{"formula": "pyrrole adsorbed on Co(0001), with a full layer of H in fcc hollows", "case": "intact molecule, surface coverage 1.19 nm^-2", "xc": "vdW-DF2", "remark": "not checked against measurements", "adsorption energy E_ads (negative = exothermic) [eV]": -0.42}
{"formula": "Si-O bond breaking by HF + H₃O⁺ (aqueous, SiO_xN_y cluster model Si(NH₂)(OH)₂-OSiH₃)", "case": "3 additional explicit water molecules, 1 M preassociated etchant, associative pathway", "xc": "r2SCAN-D4/SMD//B3LYP-D4", "remark": "this method missed its lab check", "G(reactant complex) − G(separated reactants) at 25 °C [kJ mol⁻¹]": -25.3, "G(TS1) − G(separated reactants) for Si–F formation at 25 °C [kJ mol⁻¹]": -7.8, "relative Gibbs energy of the intermediate adduct (25 °C, separated reactants taken as zero) [kJ mol⁻¹]": -57.8, "Gibbs free energy ΔG at 25 °C of the second transition state, in which the Si–O bond breaks and H is transferred, referenced to infinitely separated reactants [kJ mol⁻¹]": -7.1, "relative free energy of the product complex (PC) at 25 °C, with the sum of the isolated reactants set to zero [kJ mol⁻¹]": -35.6}
{"formula": "a-Si₃N₄ surface bearing 4.3 NH₂ groups and 4.3 NH groups per nm²", "case": "dicarbonyl(methylcyclopentadienyl)(nitrosyl)molybdenum adsorbed, cell footprint 1.16 nm²", "xc": "transition-state theory on optB88-vdW//r2SCAN+rVV10", "remark": "not checked against measurements; one patch of a glass that a learned potential made; the slab has a lower form", "Arrhenius activation energy of molecular desorption at 250 °C [eV]": 0.89, "log10 k_des (k_des in s⁻¹) for desorption of the intact molecule at 150 °C": 7.5, "log10 k_des (k_des in s⁻¹) for desorption of the intact molecule at 250 °C": 9.5, "log10 k_des (k_des in s⁻¹) for desorption of the intact molecule at 350 °C": 10.9, "log10 k_des (k_des in s⁻¹) for desorption of the intact molecule at 450 °C": 11.8}
{"formula": "dissociation of adsorbed SiHCl₂ into adsorbed SiCl₂ and H on Ru(0001)", "xc": "RPBE//rev-vdW-DF2", "remark": "not checked against measurements", "ΔE of reaction with adsorbates at infinite separation [eV]": -0.13}
{"formula": "gaseous (CH2SiH2)3", "case": "name: 1,3,5-trisilacyclohexane", "xc": "r2SCAN-D4//ωB97X-D3(BJ)", "remark": "this method's mean absolute error is over its lab check's limit", "IP_vert [eV]": 9.62}
{"formula": "low-density a-InGaZnO₄ model with ρ = 5.53 g·cm⁻³", "case": "O atom (neighbours Zn at 1.96 Å (which has 4 O), In at 2.08 Å (4 O), In at 2.13 Å (5 O), In at 2.46 Å (5 O); 2.51 Å from the defect) at an O vacancy (charge +2; the missing O was bonded to 1 In, 1 Ga and 1 Zn; nearest metals Ga at 2.0 Å, Zn at 2.1 Å, In at 2.3 Å, Ga at 2.6 Å and Ga at 3.3 Å)", "xc": "r2SCAN ΔSCF", "remark": "not checked against measurements; a learned potential made the glass; includes a lasting rearrangement of the glass; without the cell's charged background, about 0.2 eV higher per unit of positive charge", "O 1s core-level binding energy shift relative to the O average in the defect-free film [eV]": 0.56}
{"formula": "gas-phase reaction Sn(NMe2)4 + H2O → Sn(NMe2)3(OH) + HNMe2", "xc": "ωB97M(2)//PBE0-D3(BJ)", "remark": "not checked against measurements", "ΔH(298 K) of reaction [kJ mol⁻¹]": -24.0}
{"formula": "intermetallic IrAl", "sg": "Pm3̄m, No. 221", "case": "cobalt replacing aluminum", "xc": "r2SCAN + defect scattering theory", "remark": "not checked against measurements; may not be converged with the cell's size; spin-orbit coupling would change it; the functionals differ widely", "residual resistivity increase per at.% of defects, dilute limit [μΩ cm per at.%]": 9.12}
{"formula": "clean amorphous Al₂O₃", "case": "reaction MoOCl4 → MoOCl3* + Cl*, cell footprint 1.11 nm²", "xc": "r2SCAN+rVV10", "remark": "not checked against measurements; one patch of a glass that a learned potential made", "reaction energy with the products still adsorbed and the surface annealed, referenced to the separated reactants [eV]": -3.06}
{"formula": "amorphous mixed oxide of indium, gallium and zinc in the atomic proportions 3:2:1", "case": "O atom (bonded to 3 In and 1 Zn; to 3 In without the defect; 2.90 Å from the defect) at an O vacancy (charge +2; the missing O was bonded to 3 In and 1 Ga; nearest metals Ga at 2.1 Å, In at 2.3 Å, In at 2.4 Å, In at 2.8 Å and Zn at 2.9 Å)", "xc": "r2SCAN meta-GGA", "remark": "such values missed their lab check; a learned potential made the glass; includes a lasting rearrangement of the glass", "¹⁷O quadrupolar coupling constant C_Q [MHz]": -1.63, "electric-field-gradient (EFG) asymmetry η": 0.66}
{"formula": "isolated neutral Cu–I diatomic system", "case": "lab energies for I on stationary Cu, classical scattering off the repulsive wall of the lowest electronic state found", "xc": "scalar-relativistic r2SCAN", "remark": "not checked against measurements", "stopping cross section due to elastic nuclear collisions at 300 eV [eV Å²]": 575, "stopping cross section due to elastic nuclear collisions at 899 eV [eV Å²]": 1120, "stopping cross section due to elastic nuclear collisions at 2997 eV [eV Å²]": 2100, "stopping cross section due to elastic nuclear collisions at 8991 eV [eV Å²]": 3330}
{"formula": "SbF₃⁻ formation by electron attachment to gas-phase SbF₄ with loss of a neutral fluorine atom", "xc": "r2SCAN-D4//ωB97X-D3(BJ)", "remark": "not checked against measurements", "thermochemical reaction threshold ΔE(0 K) [eV]": 0.85}
{"formula": "(101̄0)-oriented AlN with a clean surface", "case": "etch step *AlCl2 + Cl2(g) → *AlCl2-Cl + Cl (on 1 Al and 1 N) (Cl2 splitting its Cl-Cl bond; once the site has reacted with 2 Cl2), simulation cell with a 0.93 nm² cross-section parallel to the surface", "xc": "HSE06-D3(BJ)//r2SCAN+rVV10", "remark": "not checked against measurements; other bonds change too; the product is barely a minimum; the product isn't quite the equation's", "reaction energy with the separated reactants as the zero of energy [eV]": -3.23}
{"formula": "intermetallic YRh₃", "sg": "P6₃/mmc, No. 194", "case": "r2SCAN-relaxed structure", "xc": "DFT (PBEsol)", "(ρ₀λ)_a, constant mean free path [×10⁻¹⁶ Ω m²]": 11.9, "ρ₀λ product along c (constant mean free path approximation) [×10⁻¹⁶ Ω m²]": 15.8, "resistivity scaling figure of merit ρλ (constant-λ approximation, from orientation-averaged σ) [×10⁻¹⁶ Ω m²]": 13.0}
{"formula": "Pd₅InSe (palladium indium selenide)", "sg": "P4/mmm, No. 123", "case": "r2SCAN-relaxed structure", "xc": "r2SCAN + Boltzmann transport with a constant relaxation time", "remark": "this method missed its lab check on Hall coefficients for a constant mean free path", "low-field Hall coefficient R0 for H ∥ a at T = 295 K [×10⁻¹⁰ m³/C]": -0.835, "low-field ordinary Hall coefficient RH at 295 K for B ∥ c [×10⁻¹⁰ m³/C]": -2.46, "ordinary RH at 295 K (low-field limit, directional average, negative if electron-like) [×10⁻¹⁰ m³/C]": -1.38}
{"formula": "N_O in amorphous In-Ga-Zn-O (In:Ga:Zn = 3:1:1)", "case": "at an O site with original In–O bond lengths of 2.09, 2.12 and 2.15 Å", "xc": "HSE06 hybrid DFT", "remark": "a learned potential made the glass; not checked against measurements, and a related check on crystals missed; one site in one model", "V_O filling energy per ½N₂ (charge +2 vacant, -1 occupied, εF at the CBM, negative if energy is released) [eV]": 1.93}
{"formula": "free-standing HfO₂ slab (parent phase: polar orthorhombic Pca21, orientation: (111), cation layers: 2)", "case": "P ∥ c, OH⁻(ads) on the P+ face and H⁺(ads) on the P− face, 1 of each per 45 Å² cell", "xc": "r2SCAN+rVV10", "remark": "not checked against measurements", "average M–OH distance for OH bridging 2 metal centers on the P− side [Å]": 2.19, "mean Bader charge on OH bonded to 2 cations at the negative polar face [e]": -0.70}
{"formula": "gas-phase dissociation Y(MeCp)2⁺ → Y(MeCp) + MeCp⁺", "xc": "ωB97M-V//ωB97X-D3(BJ)", "remark": "not checked against measurements; a ground state's spin is unsure", "dissociation energy (T = 0 K) [eV]": 7.47}
{"formula": "the reaction MoCp(CO)2(NO)* + H* → Mo(CO)2(NO)* + CpH* on Mo(110) precovered with 11.4 H per nm²", "case": "1.75 nm² cell", "xc": "optB88-vdW//rev-vdW-DF2", "remark": "the same calculation in rev-vdW-DF2 missed its lab check on clean surfaces' barriers; an adsorbed state may be short-lived; only an estimate, as no saddle converged", "activation barrier from reactants adsorbed at infinite separation [eV]": 5.02}
{"formula": "single Ir atom adsorbed on Ir(111) with 9.7 preadsorbed Zn atoms per nm²", "case": "1.03 nm² of surface per periodic cell", "xc": "rev-vdW-DF2", "Bader charge on the adsorbate (net) [e]": -0.48, "adsorption-induced work function shift Δφ [eV]": 0.08, "top harmonic vibrational frequency of the adsorbed species [cm⁻¹]": 128}
{"formula": "isolated neutral Tc–Ag diatomic system", "case": "lowest state found, E(AB) − E(A) − E(B)", "xc": "scalar-relativistic Hartree-Fock", "remark": "not checked against measurements", "interaction energy at a separation of 0.35 Å [eV]": 8115.7, "interaction energy at a separation of 0.4 Å [eV]": 5566.8, "interaction energy at a separation of 0.45 Å [eV]": 3959.0, "interaction energy at a separation of 0.5 Å [eV]": 2914.0, "interaction energy at a separation of 0.6 Å [eV]": 1672.2, "interaction energy at a separation of 0.7 Å [eV]": 978.1}
{"formula": "an intermediate of the gas-phase reaction MoOF4 + Si(NH2)3 → MoF4 + Si(O)(NH2)3", "case": "doublet, with both the old and the new bonds; second reactant: a molecular model of a K centre, which is a threefold Si with an unpaired electron; surface modeled: silicon nitride", "xc": "ωB97X-D3(BJ)", "length of the Mo–O bond that is cleaved in the reaction [Å]": 1.76, "MBO(Mo–O) for the bond broken during the reaction": 1.20, "r(Si–O) for the bond made in the reaction [Å]": 1.74, "Si-O MBO (bond formed on reaction)": 0.78}
{"formula": "intermetallic PtAg₃", "sg": "Pm3̄m, No. 221", "case": "no grain boundaries, completely diffuse surface scattering, orientation average", "xc": "PBEsol + a Boltzmann size-effect model", "remark": "not checked against measurements; its bulk resistivity comes from a calculation that missed its lab check", "electrical resistivity as a 5 nm thin film at 295 K [micro-ohm cm]": 11.1, "electrical resistivity as a 10 nm thin film at 295 K [micro-ohm cm]": 7.28, "electrical resistivity as a 20 nm thin film at 295 K [micro-ohm cm]": 5.13, "electrical resistivity as a 50 nm thin film at 295 K [micro-ohm cm]": 3.68}
{"formula": "F_O in amorphous In-Zn oxide (In:Zn = 5:1)", "case": "O position with first-shell In at 2.06, 2.13, 2.24 Å in the undefected host, EF at the CB minimum, (1/2)F₂ and (1/2)O₂ as energy references", "xc": "HSE06 hybrid DFT", "remark": "a learned potential made the glass; not checked against measurements; one site in one model", "formation energy in charge state +1 [eV]": -1.81, "formation energy in charge state -1 [eV]": 1.46}